DFT results

Formula & Space group & System & Functional & Calculated E$_{g}$ [eV] \\
\hline
Y$_{3}$RhIn$_{2}$Al$_{3}$ (10$\bar{1}$0) & P$\bar{6}$2m & 12.3 Å film & HSE12 & 0.00 \\